{"formula": "LuO₃Ti", "sg": "R3̄", "xc": "r2SCAN", "volume per atom [Å3/atom]": 12.0}
{"formula": "B₂Pt₁₃", "sg": "P1̄", "xc": "r2SCAN", "volume per atom [Å3/atom]": 15.2}
{"formula": "C₃Cu₂Se₂", "sg": "P3̄m1", "xc": "r2SCAN", "volume per atom [Å3/atom]": 17.1}
{"formula": "SbTe", "sg": "Pm", "xc": "r2SCAN+rVV10", "volume per atom [Å3/atom]": 31.9}
{"formula": "AgPH2S", "sg": "P42/m", "xc": "r2SCANh", "volume per atom [Å3/atom]": 18.3}
{"formula": "SbB7O12", "sg": "P1", "xc": "r2SCAN", "volume per atom [Å3/atom]": 11.8}
{"formula": "GeKS₃Y", "sg": "Pnma", "xc": "r2SCAN+rVV10", "volume per atom [Å3/atom]": 25.2}
{"formula": "Al₂Ga₄Mg₃Te₁₂", "sg": "P1", "xc": "r2SCAN", "volume per atom [Å3/atom]": 34.9}